First-principles data

1. CaNbO3(001) surface (space group Pnma, orthorhombic), t_film = 8.2 Å: mBEEF near-Fermi-level density of states (DOS, window half-width ≈ 0.2 eV) 0.358 states/eV per atom
2. HfNiP(11-20) surface (space group P6_3/mmc, hexagonal), t_film = 7.4 Å: MS-PBEl near-Fermi-level density of states (DOS, window half-width ≈ 0.2 eV) 0.627 states/eV per atom
3. WIr2In(110) surface (space group P4/mmm, tetragonal), t_film = 16.1 Å: LDA near-Fermi-level density of states (DOS, window half-width ≈ 0.2 eV) 0.510 states/eV per atom
4. Pd5Au2Te(100) surface (space group I4/mmm, tetragonal), t_film = 6.1 Å: PBEsol near-Fermi-level density of states (DOS, window half-width ≈ 0.2 eV) 0.798 states/eV per atom